Simulation summary

monoclinic hafnia, O-site S neighboring an O vacancy (S$_{O}$–V$_{O}$) / DFT-HSE06 (remark: S_O–v_O(+8) is lower with its parts further apart; S_O–v_O(+8) has rearranged away from the named sites; S_O–v_O(+8) may not be converged; the host may rearrange around S_O–v_O(+8); the host may rearrange around S_O(+6); S_O(+6) may not be converged; a level of S_O–v_O may be missing) / binding energy (positive if they attract) (S_O(+6) + v_O(+2) → S_O–v_O(+8)): -1.86 eV